Simulation summary

HSE06 on r2SCAN geometries predicts that an In atom (neighbours O at 2.09, 2.11, 2.19, 2.23 and 2.36 Å; nearest metal Ga at 2.90 Å; 2.26 Å from the defect) at an O vacancy (charge +2; the missing O was bonded to 1 In, 1 Ga and 2 Zn; nearest metals In at 2.3 Å, Zn at 2.4 Å, Zn at 2.5 Å, Ga at 2.8 Å and Zn at 3.4 Å) in InGaZnO4 in a low-density amorphous state at 5.24 g/cm³ (remark: such values missed their lab check, which had only other elements; a learned potential made the glass) has a C_Q(¹¹⁵In) of 302 MHz and an asymmetry parameter of the nuclear quadrupole interaction of 0.43.
HSE06 on r2SCAN geometries gives an In atom (bonded to 6 O at 2.03 to 2.46 Å) in amorphous indium-zinc oxide (5:1 In:Zn) (defect-free, quenched sample 2) (remark: such values missed their lab check, which had only other elements; a learned potential made the glass) a C_Q(¹¹⁵In) of -360 MHz.
LAK on r2SCAN geometries predicts that an In atom (bonded to 6 O; to 5 O without the defect; 3.54 Å from the defect) at an O vacancy holding one H (charge +1; as H on metal; the missing O was bonded to 2 In, 1 Ga and 1 Zn; nearest metals Ga at 1.8 Å, In at 2.1 Å, Zn at 2.5 Å, In at 2.5 Å and In at 3.6 Å) in amorphous multicomponent oxide with In, Ga and Zn cations in a mole ratio of 2:3:1 (remark: such values missed their lab check, which had only other elements; a learned potential made the glass) has a C_Q(¹¹⁵In) of 362 MHz.
DFT-r2SCAN predicts that an In atom (bonded to 5 O; 2.86 Å from the defect) at an O vacancy holding two H (charge +2; as one H on metal and a hydroxyl; the missing O was bonded to 2 In, 1 Ga and 1 Zn; nearest metals In at 2.0 Å, In at 2.2 Å, Ga at 2.2 Å, Zn at 2.9 Å and Ga at 3.4 Å) in amorphous multicomponent oxide with In, Ga and Zn cations in a mole ratio of 3:1:2 (remark: such values missed their lab check, which had only other elements; a learned potential made the glass) has a C_Q(¹¹⁵In) of -185 MHz and an asymmetry parameter of the nuclear quadrupole interaction of 0.84.
HSE06 on r2SCAN geometries gives an In atom (bonded to 6 O; 2.73 Å from the defect) at interstitial H (charge +1; as a hydroxyl; nearest metals Zn at 2.6 Å, In at 2.7 Å, In at 2.7 Å, In at 2.9 Å and Zn at 2.9 Å) in amorphous multicomponent oxide with In, Ga and Zn cations in a mole ratio of 5:1:6 (remark: such values missed their lab check, which had only other elements; a learned potential made the glass) a C_Q(¹¹⁵In) of -204 MHz.
HSE06 on r2SCAN geometries predicts that an In atom (bonded to 5 O and 1 H; to 5 O without the defect; 1.94 Å from the defect) at interstitial H (charge -1; as H on metal; nearest metals Zn at 1.6 Å, In at 1.9 Å, Zn at 2.4 Å, Zn at 2.7 Å and In at 2.8 Å) in amorphous indium-zinc oxide (1:1 In:Zn) (remark: such values missed their lab check, which had only other elements; a learned potential made the glass; usually not the lowest form at this charge) has a C_Q(¹¹⁵In) of 101 MHz.
LAK on r2SCAN geometries gives an In atom (bonded to 5 O; 3.55 Å from the defect) at an O vacancy holding one H (charge -1; as H on metal; the missing O was bonded to 3 In and 1 Zn; nearest metals Ga at 1.6 Å, In at 1.7 Å, In at 2.4 Å, Zn at 3.0 Å and In at 3.6 Å) in amorphous multicomponent oxide with In, Ga and Zn cations in a mole ratio of 2:1:1 (remark: such values missed their lab check, which had only other elements; a learned potential made the glass; metals trap two of the electrons, and in HSE06 such forms are almost never as stable as charge +1) a C_Q(¹¹⁵In) of -131 MHz.
DFT-r2SCAN gives an In atom (bonded to 5 O and 1 H; to 6 O without the defect; 2.18 Å from the defect) at an O vacancy holding two H (charge 0; as two H on metals; the missing O was bonded to 4 In; nearest metals In at 2.0 Å, In at 2.2 Å, In at 2.3 Å, In at 2.6 Å and In at 3.7 Å) in In2O3 in the amorphous state (remark: such values missed their lab check, which had only other elements; a learned potential made the glass) a C_Q(¹¹⁵In) of 199 MHz and an asymmetry parameter of the nuclear quadrupole interaction of 0.48.
DFT-r2SCAN gives an In atom (bonded to 5 O; 3.13 Å from the defect) at interstitial H (charge -1; as a hydroxyl; nearest metals Zn at 2.3 Å, Ga at 2.5 Å, Ga at 2.5 Å, Zn at 2.6 Å and Zn at 2.8 Å) in amorphous multicomponent oxide with In, Ga and Zn cations in a mole ratio of 2:1:2 (remark: such values missed their lab check, which had only other elements; a learned potential made the glass; metals trap two of the electrons, and in HSE06 such forms are almost never as stable as charge +1) a C_Q(¹¹⁵In) of 203 MHz and an asymmetry parameter of the nuclear quadrupole interaction of 0.19.
DFT-r2SCAN gives an In atom (bonded to 5 O; to 6 O without the defect; 3.17 Å from the defect) at interstitial H (charge -1; as a hydroxyl; nearest metals Ga at 2.6 Å, In at 2.6 Å, Ga at 2.6 Å, In at 2.7 Å and Ga at 3.1 Å) in amorphous multicomponent oxide with In, Ga and Zn cations in a mole ratio of 2:2:1 (remark: such values missed their lab check, which had only other elements; a learned potential made the glass; it may ionize in a larger cell; metals trap two of the electrons, and in HSE06 such forms are almost never as stable as charge +1; the sign means little, as η is near 1) a C_Q(¹¹⁵In) of -114 MHz and an asymmetry parameter of the nuclear quadrupole interaction of 0.94.
HSE06 on r2SCAN geometries predicts that an In atom (bonded to 6 O; 3.76 Å from the defect) at an O vacancy holding two H (charge +2; as one H on metal and a hydroxyl; the missing O was bonded to 1 In and 2 Ga; nearest metals In at 2.0 Å, Ga at 2.2 Å, Ga at 2.2 Å, Ga at 3.2 Å and In at 3.3 Å) in amorphous indium-gallium oxide (1:1 In:Ga) (remark: such values missed their lab check, which had only other elements; a learned potential made the glass; the structure isn't a minimum in HSE06; the sign means little, as η is near 1) has a C_Q(¹¹⁵In) of 227 MHz.
LAK on r2SCAN geometries predicts that an In atom (bonded to 5 O at 2.07 to 2.22 Å) in amorphous multicomponent oxide with In, Ga and Zn cations in a mole ratio of 3:1:1 (defect-free, quenched sample 3) (remark: such values missed their lab check, which had only other elements; a learned potential made the glass) has a C_Q(¹¹⁵In) of -162 MHz.
HSE06 on r2SCAN geometries gives an In atom (bonded to 5 O; 3.45 Å from the defect) at an O vacancy (charge +2; the missing O was bonded to 2 In and 1 Ga; nearest metals In at 2.3 Å, In at 2.3 Å, Ga at 2.4 Å, Zn at 2.6 Å and Zn at 3.4 Å) in amorphous multicomponent oxide with In, Ga and Zn cations in a mole ratio of 4:2:3 (remark: such values missed their lab check, which had only other elements; a learned potential made the glass) a C_Q(¹¹⁵In) of 250 MHz.
HSE06 on r2SCAN geometries gives an In atom (neighbours O at 2.12, 2.15, 2.19, 2.20 and 2.35 Å; H at 1.97 Å; nearest metal Ga at 3.02 Å; 1.97 Å from the defect) at an O vacancy holding two H (charge 0; as two H on metals; the missing O was bonded to 1 In and 2 Ga; nearest metals Ga at 1.9 Å, In at 2.4 Å, In at 3.1 Å, Ga at 3.3 Å and Ga at 3.4 Å) in amorphous In-Ga oxide (In:Ga = 1:2) (remark: such values missed their lab check, which had only other elements; a learned potential made the glass; includes a lasting rearrangement of the glass) a C_Q(¹¹⁵In) of -139 MHz and an asymmetry parameter of the nuclear quadrupole interaction of 0.33.
HSE06 on r2SCAN geometries predicts that an In atom (bonded to 5 O; 3.02 Å from the defect) at an O vacancy holding one H (charge -1; as H on metal; the missing O was bonded to 2 In, 1 Ga and 1 Zn; nearest metals Ga at 1.8 Å, In at 1.9 Å, Zn at 2.6 Å, In at 3.0 Å and Ga at 3.6 Å) in amorphous In-Ga-Zn oxide (In:Ga:Zn = 1:3:2) (remark: such values missed their lab check, which had only other elements; a learned potential made the glass; it may ionize in a larger cell; metals trap two of the electrons, and in HSE06 such forms are almost never as stable as charge +1) has a C_Q(¹¹⁵In) of -414 MHz.
LAK on r2SCAN geometries gives an In atom (bonded to 6 O; 3.17 Å from the defect) at interstitial H (charge -1; as a hydroxyl; nearest metals Zn at 2.6 Å, In at 2.7 Å, In at 2.8 Å, Zn at 2.9 Å and In at 3.1 Å) in amorphous indium-zinc oxide (2:1 In:Zn) (remark: such values missed their lab check, which had only other elements; a learned potential made the glass; it may ionize in a larger cell; metals trap two of the electrons, and in HSE06 such forms are almost never as stable as charge +1) a C_Q(¹¹⁵In) of 200 MHz.